DFT results

| Compound | Space group | System | Theory | Remark | Result |
|---|---|---|---|---|---|
| ordered In0.5Al0.5P | Pmc21 | - | r²SCAN | - | net spin moment 0.00 μ_B/atom |
| 2H-molybdenum sulfide selenide | - | - | derived from a calculation of masses (PBEsol's bands fitted to HSE06's, with spin-orbit coupling) | - | HSE06 limited electron DOS mass 1.94 m₀ |
| Zn2SeS | P-4m2 | - | r²SCAN | without LO-TO splitting | maximum zone-center phonon frequency (no LO-TO splitting) 286 cm-1 |
| Na2ThTi3O9 | Pnma | - | r²SCAN | - | atomic volume 11.5 Å³ per atom |
| MgTiO2 | R3m | - | r²SCAN | - | net spin moment 0.00 μ_B/atom |
| ZrRuSb | F-43m | - | phonons alone in PBEsol, at 300 K | - | 300 K mean free path of conduction electrons 1.9 nm |
| strontium hexafluorogermanate | R-3m | - | r²SCAN | - | calculated minimum direct energy gap 6.84 eV |
| Zn3WN4 | P-43m | temperature: 300 | Boltzmann equation in PET-MAD, on a structure that the potential relaxed and DFT didn't | - | wave-like tunneling fraction of κL at 300 K from the Boltzmann transport equation with a machine learning potential 1 %; fractional four-phonon scattering rate Γ4/Γ_tot of heat-carrying phonons at 300 K from the Boltzmann transport equation (BTE) using an ML interatomic potential 8 %; phonon mean free path at which the normalized cumulative κL reaches 0.5 (BTE with an MLFF, T = 300 K) 172.8 nm |
| ThPdIn | P-62m | - | r²SCAN | - | net spin moment 0.00 μ_B/atom |
| Ba2Rh3PdH | R3m | - | anisotropic Eliashberg theory in PBEsol | - | anisotropic Eliashberg Tc 0.3 K |
| Ni2AlSi | Fm-3m | - | phonons alone in PBEsol, at 300 K | - | 300 K mean free path of conduction electrons 11.2 nm |
| NaInGeTe4 | I-4 | element: In | PBEsol, harmonic | - | minimum PBEsol ω_opt at Γ (< 0 if imaginary) 37 cm-1; ω_max(Γ) (PBEsol, no NAC) 223 cm-1; PBEsol frequency of the softest cell-doubling mode (negative values denote imaginary modes) 10 cm-1; largest imaginary phonon frequency from PBEsol (shown as negative, 0 if none) 0 cm-1; maximum lattice vibrational frequency at the PBEsol level 230 cm-1; average phonon wavenumber in GGA-PBEsol 110 cm-1 |
| zinc germanium nitride | Pmc21 | - | r²SCAN | - | mh* along the heaviest direction 4.84 m₀; splitting between the top two valence bands at the VBM 0.19 eV; smallest splitting between the lowest and next conduction bands near the conduction band minimum 2.01 eV; smallest energy separation to the next band among states near the valence band maximum 0.14 eV |
| Li2B2Se5 | Cmme | - | Slack's formula on r2SCAN's elastic constants | - | Slack-model lattice thermal conductivity κL at 300 K 0.1 W m-1 K-1 |
| AlHSe | P3m1 | - | a calculation of masses (PBEsol's bands fitted to HSE06's, with spin-orbit coupling) | - | Nv*K* (electrons, HSE06) 9.2; electron density-of-states effective mass (HSE06) 1.97 m₀; HSE06 conduction-band effective mass in the light-mass direction 0.32 m₀; HSE06 electron effective mass along the heaviest direction 2.34 m₀; minimum vertical separation between the two lowest conduction bands near the CBM (HSE06) 1.26 eV; assured Fermi surface complexity factor for electrons from HSE06 9.2 |
| Na2TeO3 | Cc | - | r²SCAN | - | electronic part of the relative permittivity (εel) 3.27; frequency of the lowest-lying optic mode at the zone centre 68 cm-1; frequency of the highest optical mode at the Γ point (LO–TO splitting included) 745 cm-1; average frequency of the IR-active modes 131 cm-1 |